Calculated properties

formula  symmetry  case  theory  remark  E_form [eV]
Ga4TeSe3  P3m1  neutral Se vacancy (site 1 of 3), 32-atom cell, from the pure elements  vdW-DF-cx  doubtful: it includes the strain energy of another functional's geometry  3.00
Ti₃W₃Sb₂  R32  neutral Sb vacancy (VSb), 32-atom simulation cell, with respect to the elemental phases  PBEsol  -  4.60
MgAg  R-3m  neutral Mg vacancy, 32-atom cell, Ag-rich  SevenNet-l3i5 (machine-learned potential)  -  0.60
ordered Sn₀.₅Ge₂.₅N₄  Pm  neutral Ge vacancy (VGe) (site 4 of 5), 28-atom simulation cell, with respect to the elemental phases  PET-OMat-S (machine-learned potential)  -  8.67
NaBiS₂  R3̄m  neutral Na vacancy (VNa), 28-atom simulation cell, with respect to the elemental phases  LDA  doubtful: it includes the strain energy of another functional's geometry  3.28
CdZnS2  P3m1  neutral Zn-on-Cd antisite (site 3 of 3), 36-atom cell, from the pure elements  PBEsol  -  -0.49
ordered WS₁.₇₅Te₀.₂₅  P3m1  neutral S vacancy (VS) (site 3 of 7), 36-atom simulation cell, with respect to the elemental phases  PET-OMAD-S+D3(BJ) (machine-learned potential)  -  3.71
InLiO  P4/mmm  neutral O vacancy (VO), (001) biaxial strain ε = -1.5% (indexed on the ordered crystal's axes), 24 atoms per cell, elemental reference states  PBEsol  -  1.94
YIn₃N₄  Pm3̄m  neutral Y vacancy (VY), 32-atom simulation cell, with respect to the elemental phases  PBEsol  -  9.61
GeSi5N8  Pm  neutral Si-on-N antisite (site 8 of 8), 28-atom cell, from the pure elements  r2SCAN  -  9.12
Zn2SSe  P-4m2  neutral Zn vacancy, under +3% of biaxial strain in the (001) plane, 32-atom cell, from the pure elements  SCAN  doubtful: it includes the strain energy of another functional's geometry  4.07
ordered Hf₀.₅Ti₀.₅O₂  P4̄2₁m  neutral Hf vacancy (VHf), 24-atom simulation cell, with respect to the elemental phases  PBEsol  -  16.52
TaSi3C2Ge2  Pm  neutral C vacancy (3-fold site), 32-atom cell, from the pure elements  PET-OMAD-S (machine-learned potential)  -  1.63
ordered Zr₀.₅Ti₀.₅N  Cmmm  neutral Zr vacancy (VZr) (site 1 of 2), 32-atom simulation cell, with respect to the elemental phases  SCAN  doubtful: it includes the strain energy of another functional's geometry  2.77
ordered AlP₀.₅As₀.₅  P3m1  neutral P on the As site (PAs), 36-atom simulation cell, with respect to the elemental phases  SevenNet-l3i5 (machine-learned potential)  -  -0.28
tetragonal LaC₂  I4/mmm  neutral interstitial C (Cᵢ), supercell size: 24 atoms, chemical potential limit: C-rich  PBEsol  -  1.20